First-principles data

[PBEsol] supported Ti_5 cluster on bare m-HfO2(-111), lowest form found, unreacted with the surface (remark: the same calculation in r2SCAN+rVV10 missed its lab check): per-atom energy with the bulk metal as zero = 1.33 eV, binding energy per atom relative to free atoms (positive = bound) = 4.50 eV
[rev-vdW-DF2] supported Co_3 cluster on bare m-ZrO2(-111), lowest form found, unreacted with the surface (remark: the same calculation in r2SCAN+rVV10 missed its lab check): per-atom energy with the bulk metal as zero = 2.08 eV, binding energy per atom relative to free atoms (positive = bound) = 3.09 eV
[r²SCAN+rVV10] supported Re_3 cluster on a single layer of MoTe2, lowest form found, unreacted with the surface (remark: this method missed its lab check; rests on an intact structure that is metastable against reacting with the surface): per-atom energy with the bulk metal as zero = 4.44 eV, binding energy per atom relative to free atoms (positive = bound) = 3.52 eV
[r²SCAN+rVV10] Co_6 supported on β-Si3N4 (10-10) with 4.5 NH2 per nm² and 4.5 NH per nm², lowest form found, unreacted with the surface (remark: this method missed its lab check; an atom lies within the surface; the reference is hcp Co, though this method puts fcc lower): per-atom energy with the bulk metal as zero = 1.98 eV
[r²SCAN+rVV10] a 5-atom Rh cluster on Si(111), with one CH3 on each top Si atom, lowest form found, unreacted with the surface (remark: this method missed its lab check; an atom lies within the surface; may include a change of the surface itself; the lowest form lies wholly beneath the top layer; a much lower form may have been missed; the flat form isn't level): per-atom energy with the bulk metal as zero = 0.18 eV, binding energy per atom relative to free atoms (positive = bound) = 5.61 eV, energy to split into supported clusters of 3 and 2 atoms = 1.92 eV
[r²SCAN+rVV10] Co_4 on bare La2O3(0001) (hexagonal phase), lowest form found, unreacted with the surface (remark: this method missed its lab check; the reference is hcp Co, though this method puts fcc lower): per-atom energy with the bulk metal as zero = 1.92 eV
[r²SCAN+rVV10] a 3-atom Zn cluster on bare tetragonal W2N(001), of the β-Mo2N type, lowest form found, unreacted with the surface (remark: this method missed its lab check; the slab's magnetism may be an artefact; the surface is metastable, as it has a lower form): per-atom energy with the bulk metal as zero = -0.38 eV, binding energy per atom relative to free atoms (positive = bound) = 2.06 eV
[PBEsol] cluster of 3 Re atoms on a single layer of 1T-SnS2, lowest form found, including any reaction with the surface (remark: the same calculation in r2SCAN+rVV10 missed its lab check; it reacts with the surface, and a lower structure may well be missing): per-atom energy with the bulk metal as zero = 1.29 eV, binding energy per atom relative to free atoms (positive = bound) = 7.49 eV
[PBEsol] a 2-atom Pt cluster on bare InP(110), lowest form found, including any reaction with the surface (remark: the same calculation in r2SCAN+rVV10 missed its lab check; may include a change of the surface itself; an atom lies within the surface; it reacts with the surface, and a lower structure may well be missing): per-atom energy with the bulk metal as zero = 0.16 eV
[r²SCAN+rVV10] a 3-atom Pd cluster on W(110), with half a layer of O in threefold hollows (2×1), lowest form found, unreacted with the surface (remark: this method missed its lab check; rests on an intact structure that is metastable against reacting with the surface; this method wrongly makes the bulk metal magnetic): per-atom energy with the bulk metal as zero = 0.08 eV